Calculated properties

We ran HSE06 at r2SCAN's lattice on the N–Y complex (NO–YHf) in hafnium orthosilicate (HfSiO4) [I4_1/amd] (charge state 0, Cs symmetry) and found that its N-Si bond distance at the defect site is 1.768 angstrom.